First-principles data

Within r2SCAN+rVV10, a (320)-oriented surface of Tl$_3$S$_2$ in P2$_1$/m, No. 11 is found to have a surface energy of 0.30 J/m².